{"compound": "PtI2", "space_group": "C2/m", "system": "temperature: 300, doping: 19", "method": "a constant relaxation time in r²SCAN with spin-orbit coupling", "Seebeck coefficient at 300 K and an electron concentration of 10¹⁹ cm⁻³ in the constant relaxation time approximation [μV/K]": -356, "thermopower at 300 K for 10¹⁹ cm⁻³ hole doping within the constant scattering time approximation [μV/K]": 354}
{"compound": "ZnCuPS4", "space_group": "No. 82", "system": "temperature: 300, doping: 19", "method": "a constant relaxation time in r²SCAN", "Seebeck coefficient at 300 K and an electron concentration of 10¹⁹ cm⁻³ in the constant relaxation time approximation [μV/K]": -436, "thermopower at 300 K for 10¹⁹ cm⁻³ hole doping within the constant scattering time approximation [μV/K]": 385}
{"compound": "KLiS", "space_group": "P4/nmm", "system": "temperature: 300, doping: 19", "method": "a constant relaxation time in r²SCAN", "Seebeck coefficient at 300 K and an electron concentration of 10¹⁹ cm⁻³ in the constant relaxation time approximation [μV/K]": -181, "thermopower at 300 K for 10¹⁹ cm⁻³ hole doping within the constant scattering time approximation [μV/K]": 475}
{"compound": "AlSrGeH", "space_group": "No. 156", "system": "temperature: 300, doping: 19", "method": "a constant relaxation time in r²SCAN", "Seebeck coefficient at 300 K and an electron concentration of 10¹⁹ cm⁻³ in the constant relaxation time approximation [μV/K]": -342, "thermopower at 300 K for 10¹⁹ cm⁻³ hole doping within the constant scattering time approximation [μV/K]": 277}
{"compound": "AgBaTeCl", "space_group": "No. 129", "system": "temperature: 300, bands: hse06, doping: 19", "method": "Boltzmann transport at a constant relaxation time (r²SCAN's bands fitted to HSE06's, with spin-orbit coupling)", "Seebeck coefficient at 300 K and an electron concentration of 10¹⁹ cm⁻³ in the constant relaxation time approximation [μV/K]": -185, "conductivity effective mass m*c for 10¹⁹ cm⁻³ n-type doping at 300 K [mₑ]": 0.35, "n-type complexity factor Nv*K* at 300 K and n = 10¹⁹ cm⁻³": 1.2, "n-type PF_max (300 K, τ = 10 fs) [μW/(cm K²)]": 2.9, "peak thermoelectric power factor (PF) for electrons along the most favorable axis at 300 K with a constant relaxation time of 10 fs [μW/(cm K²)]": 3.8, "thermoelectric power factor (PF) anisotropy ratio, best/worst axis, with electron doping optimized for the best axis (T = 300 K)": 3.1}